Simulation summary

reaction WF6(g) + 3/2 SiH4(g) → W(s) + 3/2 SiF4(g) + 3 H2(g) by r2SCAN+rVV10//rev-vdW-DF2 (remark: this method missed its lab check, putting depositions too far uphill) -> ΔE_rxn (electronic) -5.37 eV, Gibbs free energy of reaction at 200 °C and 1 bar partial pressure of each gas -6.45 eV, Gibbs free energy of reaction at 300 °C and 1 bar partial pressure of each gas -6.65 eV, Gibbs free energy of reaction at 400 °C and 1 bar partial pressure of each gas -6.87 eV
the reaction 1/2 [Cu(iPr-amd)]2(g) + 1/2 [Al(N(CH3)2)3]2(g) → Cu(s) + Al(N(CH3)2)2(iPr-amd)(g) + CH3NCH2(g) + 1/2 H2(g), iPr-amd: N,N'-diisopropylacetamidinate by r2SCAN+rVV10//rev-vdW-DF2 (remark: this method missed its lab check, putting depositions too far uphill) -> ΔE_rxn (electronic) 0.54 eV, Gibbs free energy of reaction at 200 °C and 1 bar partial pressure of each gas -0.99 eV, Gibbs free energy of reaction at 300 °C and 1 bar partial pressure of each gas -1.26 eV, Gibbs free energy of reaction at 400 °C and 1 bar partial pressure of each gas -1.54 eV
the reaction TiI4(g) + 5 SiH4(g) → TiSi2(s) + 3 SiH3I(g) + 11/2 H2(g) + 1/2 I2(g) by optB88-vdW//rev-vdW-DF2 (remark: this method missed its lab check, putting depositions too far uphill) -> ΔE_rxn (electronic) 1.02 eV, Gibbs free energy of reaction at 200 °C and 1 bar partial pressure of each gas -0.68 eV, Gibbs free energy of reaction at 300 °C and 1 bar partial pressure of each gas -0.99 eV, Gibbs free energy of reaction at 400 °C and 1 bar partial pressure of each gas -1.33 eV
reaction Ni(iPr-dad)2(g) + 5 CH3OH(g) → Ni(s) + 4 HCN(g) + 5 CO(g) + 12 CH4(g), iPr-dad: 1,4-diisopropyl-1,4-diazabutadiene by optB88-vdW//rev-vdW-DF2 (remark: this method missed its lab check, putting depositions too far uphill) -> ΔE_rxn (electronic) 4.39 eV, Gibbs free energy of reaction at 200 °C and 1 bar partial pressure of each gas -7.80 eV, Gibbs free energy of reaction at 300 °C and 1 bar partial pressure of each gas -10.02 eV, Gibbs free energy of reaction at 400 °C and 1 bar partial pressure of each gas -12.22 eV
reaction Hf(CH3O)(MeCp)2(CH3)(g) + 1/3 Si3H8(g) → HfSi(s) + 2 cyclo[C(CH2)CHCHCHCH](g) + HCHO(g) + 7/3 H2(g) + CH4(g) by optB88-vdW//rev-vdW-DF2 (remark: this method missed its lab check, putting depositions too far uphill) -> ΔE_rxn (electronic) 5.07 eV, Gibbs free energy of reaction at 200 °C and 1 bar partial pressure of each gas 1.41 eV, Gibbs free energy of reaction at 300 °C and 1 bar partial pressure of each gas 0.75 eV, Gibbs free energy of reaction at 400 °C and 1 bar partial pressure of each gas 0.10 eV
the reaction Rh(EtCp)(CO)2(g) + 2 CH3OH(g) → Rh(s) + EtCpH(g) + 1/20 cyclo[C(CHCH3)CHCHCHCH](g) + 2 CO2(g) + 33/20 CH4(g), EtCpH: 1-ethylcyclopentadiene by rev-vdW-DF2 (remark: this method missed its lab check, putting depositions too far uphill) -> ΔE_rxn (electronic) -2.10 eV, Gibbs free energy of reaction at 200 °C and 1 bar partial pressure of each gas -3.06 eV, Gibbs free energy of reaction at 300 °C and 1 bar partial pressure of each gas -3.23 eV, Gibbs free energy of reaction at 400 °C and 1 bar partial pressure of each gas -3.40 eV
reaction MoH2Cp2(g) + 6 O3(g) → Mo(s) + 8 CO2(g) + 2 CO(g) + 6 H2(g) by rev-vdW-DF2 (remark: this method missed its lab check, putting depositions too far uphill) -> ΔE_rxn (electronic) -41.95 eV, Gibbs free energy of reaction at 200 °C and 1 bar partial pressure of each gas -48.34 eV, Gibbs free energy of reaction at 300 °C and 1 bar partial pressure of each gas -49.52 eV, Gibbs free energy of reaction at 400 °C and 1 bar partial pressure of each gas -50.70 eV
reaction Ir(EtCp)(cod)(g) + 1/2 CH3OH(g) → Ir(s) + cod(g) + EtCpH(g) + 1/2 HCHO(g), EtCpH: 1-ethylcyclopentadiene, cod: 1,5-cyclooctadiene by RPBE//rev-vdW-DF2 (remark: this method missed its lab check, putting depositions too far uphill) -> ΔE_rxn (electronic) 0.10 eV, Gibbs free energy of reaction at 200 °C and 1 bar partial pressure of each gas -0.96 eV, Gibbs free energy of reaction at 300 °C and 1 bar partial pressure of each gas -1.17 eV, Gibbs free energy of reaction at 400 °C and 1 bar partial pressure of each gas -1.37 eV
the reaction 5 MoO2Br2(g) + 8 SiHCl3(g) + 18 H2(g) → Mo5Si3(s) + 5 SiBr2(g) + 24 HCl(g) + 10 H2O(g) by RPBE//rev-vdW-DF2 (remark: this method missed its lab check, putting depositions too far uphill) -> ΔE_rxn (electronic) 17.76 eV, Gibbs free energy of reaction at 200 °C and 1 bar partial pressure of each gas 12.74 eV, Gibbs free energy of reaction at 300 °C and 1 bar partial pressure of each gas 11.38 eV, Gibbs free energy of reaction at 400 °C and 1 bar partial pressure of each gas 10.06 eV
reaction Pt(CH3)2(CO)2(g) + 7/2 O2(g) → Pt(s) + 2 CO2(g) + 2 CO(g) + 3 H2O(g) by optB88-vdW//rev-vdW-DF2 (remark: this method missed its lab check, putting depositions too far uphill) -> ΔE_rxn (electronic) -13.76 eV, Gibbs free energy of reaction at 200 °C and 1 bar partial pressure of each gas -15.14 eV, Gibbs free energy of reaction at 300 °C and 1 bar partial pressure of each gas -15.44 eV, Gibbs free energy of reaction at 400 °C and 1 bar partial pressure of each gas -15.73 eV
reaction MoF6(g) + 7 Si2Cl6(g) → MoSi2(s) + 21/2 SiCl4(g) + 3/2 SiF4(g) by rev-vdW-DF2 (remark: this method missed its lab check, putting depositions too far uphill) -> ΔE_rxn (electronic) -8.02 eV, Gibbs free energy of reaction at 200 °C and 1 bar partial pressure of each gas -10.13 eV, Gibbs free energy of reaction at 300 °C and 1 bar partial pressure of each gas -10.51 eV, Gibbs free energy of reaction at 400 °C and 1 bar partial pressure of each gas -10.88 eV
reaction Sc(acac)3(g) + 11/2 Si2Cl6(g) + 1/2 H2(g) → ScSi(s) + 10 SiCl2(g) + 9/2 C2H2(g) + 6 CO(g) + 13 HCl(g), acac: acetylacetonate by r2SCAN+rVV10//rev-vdW-DF2 (remark: this method missed its lab check, putting depositions too far uphill) -> ΔE_rxn (electronic) 54.60 eV, Gibbs free energy of reaction at 200 °C and 1 bar partial pressure of each gas 31.99 eV, Gibbs free energy of reaction at 300 °C and 1 bar partial pressure of each gas 27.86 eV, Gibbs free energy of reaction at 400 °C and 1 bar partial pressure of each gas 23.75 eV